Computed values

Crystal, Case, Functional, Remark, Result
orthorhombic Ta3N5, interstitial Pt atom (Pt_i), DD-RSH-CAM, a lower state may be missing; a further charge may be stable; a charge may not be stable; this method missed its lab check, highest stable charge 4 e
monoclinic (P21/c) ZrO2 with Mg on 3.12% of the cation sites and Mo on 3.12% of the cation sites, "stress-free, one quasi-random Zr30MgMoO64 cell", LDA, not checked against measurements, energy relative to the polar Pca21 phase -37.7 meV per formula unit
gas-phase ligand exchange PtH(MeCp)(CH3)2 + AlH3 → PtH2(MeCp)(CH3) + AlH2(CH3), -, ωB97X-D3(BJ), -, "transition-state entropy at 298 K and 1 bar (relative to the separated reactants, singlet path, step 1 of 2) -162.8 J/(mol K); zero-point contribution to the transition-state enthalpy (relative to the separated reactants, singlet path, step 1 of 2) 7.8 kJ/mol"
OH-terminated m-ZrO2(-111) (4.5 bridging OH nm⁻²), "C atom (bonded to 2 H and 2 C) of intact adsorbed Si(nPr)(OMe)3, coverage 0.75 × 10¹⁴ cm⁻²", r²SCAN+rVV10, a bond of the surface opens, bond length C-H 1.09 Å; shortest bond length C-C 1.52 Å; longest bond length C-C 1.54 Å; height above the adsorbate-free surface's top heavy atom 3.1 Å